Calculated properties

## the reaction CHCHC* → CHC* + CH* on Rh(111) precovered with 7.9 O per nm², 1.01 nm² cell
harmonic transition-state theory on optB88-vdW//rev-vdW-DF2 results
remark: the same calculation in rev-vdW-DF2 missed its lab check on clean surfaces' barriers; the layer rearranges into a higher form than its reference, and a lower one may exist; the search may have missed a lower arrangement of the layer
lg(k_fwd/s⁻¹) at 200 °C: -1.9
lg(k_fwd/s⁻¹) at 300 °C: 0.8
lg(k_fwd/s⁻¹) at 400 °C: 2.7
log10 of the reverse rate constant in s⁻¹ at 300 °C, per site at unit coverages: 3.9

## the reaction Ru(tmm)(CO)3* + O* → Ru(CH2C(CH)CH2)(CO)3* + OH* on Ru(0001), tmm: trimethylenemethane
harmonic transition-state theory on optB88-vdW//rev-vdW-DF2 results
remark: the same calculation in rev-vdW-DF2 missed its lab check on barriers
common logarithm of the rate constant of the forward reaction in s⁻¹ per site, at 200 °C and unit coverages: -3.1
common logarithm of the rate constant of the forward reaction in s⁻¹ per site, at 300 °C and unit coverages: -0.3
common logarithm of the rate constant of the forward reaction in s⁻¹ per site, at 400 °C and unit coverages: 1.6

## reaction Ru(Me-amd)2(CO)2* → Ru(CH3NC(CH3)NCH2)(Me-amd)(CO)2* + H* on Al-terminated RuAl(100), Me-amd: N,N'-dimethylacetamidinate
harmonic transition-state theory on r²SCAN+rVV10//rev-vdW-DF2 results
remark: the same calculation in rev-vdW-DF2 missed its lab check on barriers
lg(k_fwd/s⁻¹) at 200 °C: -3.2
lg(k_fwd/s⁻¹) at 300 °C: -0.4
lg(k_fwd/s⁻¹) at 400 °C: 1.6
log10 of the reverse rate constant in s⁻¹ at 300 °C, per site at unit coverages: -14.6
log₁₀ of the surface reaction probability per collision from the gas phase at 300 °C: -3.2

## *CH2CCHCCH → *CH2CCHCC + *H on the Al/Ni-terminated NiAl(110) facet
harmonic transition-state theory on optB88-vdW//rev-vdW-DF2 results
remark: the same calculation in rev-vdW-DF2 missed its lab check on barriers
lg(k_fwd/s⁻¹) at 200 °C: 4.3
lg(k_fwd/s⁻¹) at 300 °C: 5.9
lg(k_fwd/s⁻¹) at 400 °C: 7.0
log10 of the reverse rate constant in s⁻¹ at 300 °C, per site at unit coverages: 6.6
log₁₀ of the surface reaction probability per collision from the gas phase at 300 °C: 0.0

## Rh(CH2CHCH2)(CO)2* decomposition to Rh(CH2CHCH2)(CO)* + CO* on an Si-terminated MnP-type RhSi(011) slab with axes labelled so that b < a < c
harmonic transition-state theory on optB88-vdW//rev-vdW-DF2 results
remark: the same calculation in rev-vdW-DF2 missed its lab check on barriers
lg(k_fwd/s⁻¹) at 200 °C: 9.2
lg(k_fwd/s⁻¹) at 300 °C: 10.0
lg(k_fwd/s⁻¹) at 400 °C: 10.5
log10 of the reverse rate constant in s⁻¹ at 300 °C, per site at unit coverages: 6.0
log₁₀ of the surface reaction probability per collision from the gas phase at 300 °C: 0.0

## reaction MoCp(NO)* → Mo(NO)* + (Cp)* on Mo(321)
harmonic transition-state theory on rev-vdW-DF2 results
remark: this method missed its lab check on barriers; DFT didn't follow the whole path
lg(k_fwd/s⁻¹) at 200 °C: 2.9
lg(k_fwd/s⁻¹) at 300 °C: 4.8
lg(k_fwd/s⁻¹) at 400 °C: 6.2

## CCHCHCHCHC* + O* → CCHCHCHCC* + OH* step on the (111) surface of Ir
harmonic transition-state theory on optB88-vdW//rev-vdW-DF2 results
remark: the same calculation in rev-vdW-DF2 missed its lab check on barriers
common logarithm of the rate constant of the forward reaction in s⁻¹ per site, at 200 °C and unit coverages: -3.7
common logarithm of the rate constant of the forward reaction in s⁻¹ per site, at 300 °C and unit coverages: -0.6
common logarithm of the rate constant of the forward reaction in s⁻¹ per site, at 400 °C and unit coverages: 1.6
log10 of the reverse rate constant in s⁻¹ at 300 °C, per site at unit coverages: 3.3

## Al(CH3)Br* → AlBr* + CH3* step on the Al-terminated (110) facet of γ-TiAl
harmonic transition-state theory on optB88-vdW//rev-vdW-DF2 results
remark: the same calculation in rev-vdW-DF2 missed its lab check on barriers
lg(k_fwd/s⁻¹) at 200 °C: 7.9
lg(k_fwd/s⁻¹) at 300 °C: 8.6
lg(k_fwd/s⁻¹) at 400 °C: 9.1
log10 of the reverse rate constant in s⁻¹ at 300 °C, per site at unit coverages: 11.2